First-principles data

- LuNi2B2C (lutetium nickel borocarbide) [I4/mmm], (100) surface plane, 5.2 Å thick layer: r2SCAN DOS within ~0.2 eV of EF 0.541 states/eV per atom
- PtNiCoFe [Imm2]: EAM (force field) G_VRH 49.80 GPa, E_VRH 136.7 GPa, highest Γ-point phonon frequency of the simulation cell 290.3 cm^-1
- GaTe (gallium monotelluride) [R3m], free-standing 2D crystal, 1L nanosheet: LDA electron affinity χ 4.16 eV
- ordered Sn0.75Si0.25 [P-4m2]: PET-OMAD-S (machine-learned potential) highest Γ-point phonon frequency of the simulation cell 310.4 cm^-1, mixing energy relative to Si and Sn in the Fd-3m structure 96.63 meV/atom